| formula | symmetry | theory | result |
|---|---|---|---|
| Cs2SnBr2Cl2 | I4/mmm | r2SCAN+rVV10 | electrons per atom (filled shells, Cs 5p) 6.0; band centre from the valence band top (filled shells, Cs 5p) -8.74 eV; electrons per atom (filled shells, Sn 5s) 1.9; band centre from the valence band top (filled shells, Sn 5s) -5.69 eV; electrons per atom (filled shells, Sn 5p) 1.5; electrons per atom (filled shells, Br 4p) 5.6 |
| Hf2ZrBi | P4/mmm | DFT (r2SCAN) | states at the Fermi level 0.96 per eV per atom |
| CuIn2 | Fm-3m, #225 | DFT (r2SCAN) | states at the Fermi level per eV per atom of its element (Cu 3d) 0.079; states at the Fermi level per eV per atom of its element (In 5s) 0.090; states at the Fermi level per eV per atom of its element (In 5p) 0.31 |
| CsKCuSb | Cmcm, #63 | r2SCAN+rVV10 | mean Bader basin volume (Cs) 39.5 Å³; mean Bader basin volume (K) 23.2 Å³; mean Bader basin volume (Cu) 22.9 Å³; mean Bader basin volume (Sb) 53.0 Å³ |
| PdPt2Ga2 | C2/m, #12 | DFT (r2SCAN) | electrons per atom (filled shells, Pd 4d) 9.3; band centre from the Fermi level (filled shells, Pd 4d) -3.10 eV; electrons per atom (filled shells, Pt 5d) 9.0; band centre from the Fermi level (filled shells, Pt 5d) -3.61 eV; electrons per atom (filled shells, Ga 4s) 1.1; band centre from the Fermi level (filled shells, Ga 4s) -7.41 eV |
| Ca2IrCuAl4 | Amm2, #38 | DFT (r2SCAN) | bulk modulus 64 GPa |
| C10H16Ga2 | P21/c | r2SCAN+SOC | valence spin splitting 0.00 meV; valence spin splitting coefficient α 0.00 eV Å; conduction spin splitting 0.00 meV; conduction spin splitting coefficient α 0.00 eV Å |
| VRu3Ir | P21/m | DFT (r2SCAN) | mean Bader basin volume (V) 9.4 Å³; mean Bader basin volume (Ru) 14.2 Å³; mean Bader basin volume (Ir) 16.0 Å³ |
| SrRhPdSi2 | I-4m2, #119 | DFT (r2SCAN) | states at the Fermi level 0.58 per eV per atom |
| Sc2Pd6Pt | Fmmm, #69 | DFT (r2SCAN) | resistivity times mean free path along worst axis 16.4 ×10⁻¹⁶ Ω m² |
| K4Cd2PbSn | Amm2, #38 | r2SCAN shifted to the HSE06 gap | refractive index at 589 nm (along a) 4.35; refractive index at 589 nm (along b) 2.31; refractive index at 589 nm (along c) 4.20 |
| Tb2CoGe2 | C2/m, #12 | DFT (r2SCAN) | mean Bader basin volume (Tb) 17.9 Å³; mean Bader basin volume (Co) 16.8 Å³; mean Bader basin volume (Ge) 23.6 Å³ |